A neutral vacant In site (VIn) (site 1 of 3) in Au₂In₃Sn [P-4m2, No. 115] (supercell size: 24 atoms, reference: pure elements) was studied in r2SCAN+rVV10 (remark: doubtful: it includes the strain energy of another functional's geometry), where its defect formation energy equals 0.86 eV.
Within SOGGA11, a neutral vacant Al site (VAl) (site 2 of 2) in ordered In₀.₅Ga₀.₂₅Al₀.₂₅Sb [Pm, No. 6] (supercell size: 32 atoms, reference: pure elements) (remark: doubtful: it includes the strain energy of another functional's geometry) is found to have a defect formation energy of 2.27 eV.
A neutral vacant P site (VP) in pyrite-type P₂Pt [Pa-3, No. 205] (24-atom simulation cell, P-rich chemical potentials) was studied in DFT (PBEsol), where its defect formation energy equals 3.80 eV.
A neutral Zn-on-As antisite (5-fold site) in Ba2Pd4ZnAs3 [P-4m2] (30-atom cell, from the pure elements) was studied in OFR2 (remark: doubtful: it includes the strain energy of another functional's geometry), where its defect formation energy equals 0.78 eV.
Within PET-OMAD-S (machine-learned potential), a neutral Se-on-Rh antisite (4-fold site) in Rh5PdSe8 [I-4m2] (28-atom cell, from the pure elements) is found to have a defect formation energy of 1.37 eV.
The neutral H interstitial (Hᵢ) in Ga₃Nb₁₀Sn₃ [P1, No. 1] (supercell size: 32 atoms, reference: pure elements) was studied in DFT (PBEsol), where its defect formation energy equals -0.47 eV.
Within r2SCAN+rVV10, a neutral Sc-on-Zr antisite (ScZr) in CuSc₄Zr [P4/mmm, No. 123] (supercell size: 24 atoms, reference: pure elements) is found to have a defect formation energy of 0.12 eV.
Within r2SCAN+D4, a neutral Cd-on-Hg antisite (CdHg) in ordered Cd₀.₂₅Hg₀.₂₅Zn₀.₅Se [P1, No. 1] (supercell size: 32 atoms, reference: pure elements) (remark: doubtful: it includes the strain energy of another functional's geometry) is found to have a defect formation energy of -1.03 eV.